The point defect Pd_C in 4H-SiC (P63mc, No. 186) (4H structure, h site of the C sublattice, defect charge +2, 1 × 10^20 defects per cm³, scattering by free carriers omitted, mean over directions) was studied in HSE06 (partly with r2SCAN force constants) + T-matrix and Boltzmann transport (remark: the same calculation in r2SCAN missed its lab check on dopants that give free carriers; the defect's scattering is probably a little low; from a small supercell, whose images affect the defect strongly), where its LTC at room temperature with the defect modelled solely by changes in interatomic force constants equals 196 W/(m K). Within HSE06 (partly with r2SCAN force constants) + T-matrix and Boltzmann transport, the point defect As_Zn in GaInZnO4 (R3m, No. 160) (ordered structure, charge state +3, phonon-carrier scattering neglected, defect concentration 1×10²⁰ cm⁻³, directionally averaged) (remark: the same calculation in r2SCAN missed its lab check on dopants that give free carriers; the defect's scattering is probably a little low; the real, disordered material conducts heat much less well) is found to have a LTC at room temperature with a 20 nm boundary MFP of 4.49 W/(m K), a LTC at room temperature with a 100 nm boundary MFP of 7.06 W/(m K) and a LTC at room temperature with a 1000 nm boundary MFP of 11.4 W/(m K). Bi on In's site in zinc-blende InP (F-43m) (neutral, 1e20 defects/cm³) was studied in r2SCAN + T-matrix and Boltzmann transport (remark: this method missed its lab check), where its κ_lat at room temperature with the defects modeled as pure mass disorder equals 28.8 W/(m K) and its LTC at room temperature with the defect modelled solely by changes in interatomic force constants equals 22.7 W/(m K). The point defect Ge_As in zinc-blende AlAs (F-43m, No. 216) (defect charge -1, concentration 1e20 cm⁻³, carrier-phonon scattering not included) was studied in r2SCAN + T-matrix and Boltzmann transport (remark: this method missed its lab check on dopants that give free carriers; the defect's scattering is probably a little low; the change in the bonds probably reaches beyond the atoms calculated), where its LTC at room temperature with a 20 nm boundary MFP equals 8.77 W/(m K), its LTC at room temperature with a 100 nm boundary MFP equals 23.8 W/(m K) and its LTC at room temperature with a 1000 nm boundary MFP equals 56.2 W/(m K).